a-InGaZnO4 (cooling rate 3 K/ps), In atom (bonded to 6 O; 2.78 Å from the defect) at interstitial H (charge +1; as a hydroxyl; nearest metals Zn at 2.3 Å, Ga at 2.4 Å, In at 2.5 Å, In at 2.8 Å and Zn at 3.0 Å) | DFT-r2SCAN (remark: such values missed their lab check, which had only other elements; a learned potential made the glass; includes a lasting rearrangement of the glass) | quadrupole coupling C_Q of ¹¹⁵In: 164 MHz | field-gradient asymmetry η: 0.35
wurtzite AlN, lanthanum on the aluminum site, BTE-RTA at 300 K, neutral defect density of 1e20 cm^-3 | HSE06 (partly with r2SCAN force constants) + T-matrix and Boltzmann transport (remark: the same calculation in r2SCAN missed its lab check; from a small supercell, whose images affect the defect strongly) | phonon frequency (below which 50% of the heat is carried): 6.7 THz | phonon mean free path (below which 50% of the heat is carried): 49 nm
intermediate of the gas-phase silylation Ir(CH2CHCHCH2)Cp + SiH4 → Ir(CH2CHCHCH2)(SiH3) + CpH, multiplicity 1, with Ir–C (breaking) and Ir–Si (forming) as its only reacting bonds | ωB97X-D3(BJ) | H-C distance (bond that the reaction forms): 2.90 Å | H-C Mayer bond order (bond that the reaction forms): 0.00
clean (110) facet of W, reaction Ru(EtCp)2 → C14H17Ru* + H* (by C-H scission; Ru(EtCp)2 = bis(ethylcyclopentadienyl)ruthenium), cell footprint 1.13 nm², gas pressure set to 10 Pa | transition-state theory on r2SCAN+rVV10 (remark: this method missed its lab check on sticking probabilities; crowded by its periodic images; the adsorbed molecule has a nearly broken bond) | log10 of the net rate per site in s⁻¹, ignoring competing reactions (150 °C): 4.2 | log10 of the net rate per site in s⁻¹, ignoring competing reactions (250 °C): 4.1 | log10 of the net rate per site in s⁻¹, ignoring competing reactions (350 °C): 4.1 | log10 of the net rate per site in s⁻¹, ignoring competing reactions (450 °C): 4.1
one Mg atom filling a single Ta vacancy 4.2 Å beneath the Si-terminated (10-12) facet of TaSi2 | RPBE on rescaled rev-vdW-DF2 geometries (remark: the same calculation in rev-vdW-DF2 missed its lab check on pure metals) | substitution energy (Mg taken from solid Mg, Ta returned to solid Ta): 2.80 eV
zinc-blende Si0.5Ge0.5 (F-43m, cubic), yttrium on the silicon site, atomically ordered alloy, global-minimum geometry for each charge state q | DFT-r2SCAN (remark: not checked against measurements) | relaxation volume (charge 0): 17.6 Å³ | slope of the formation energy with tensile biaxial strain in the (001) plane (charge 0): -121 meV/% | slope of the formation energy with tensile strain under uniaxial stress along [110] (charge 0, minimum over orientations): -59 meV/% | slope of the formation energy with tensile strain under uniaxial stress along [110] (charge 0, maximum over orientations): -57 meV/%
H atom transfer from adsorbed CH3NCH2 to the Al-terminated θ-CuAl2(001) surface, leaving CH3NCH* | optB88-vdW//rev-vdW-DF2 (remark: the same calculation in rev-vdW-DF2 missed its lab check) | activation barrier from the adsorbed reactant: 1.22 eV | energy of the transition state relative to the gas-phase reactant: -1.23 eV
the reaction SiH2CH3* → SiHCH3* + H* on Ru(0001) | r2SCAN+rVV10//rev-vdW-DF2 (remark: not checked against measurements; a bond is so stretched that an adsorbate may be little more than its pieces) | reaction energy (each species adsorbed separately): -0.13 eV